Calculated properties

PBEsol gives BiPd (#221) an E_form of -0.22 eV per atom.